DFT results

Q: What does r2SCAN give for cesium diuranate (space group #12) (at 300 K)?
A: The median free path (heat carriers) is 2.7 nm, the median speed (heat carriers) is 1.9 km/s and the median lifetime (heat carriers) is 1.3 ps.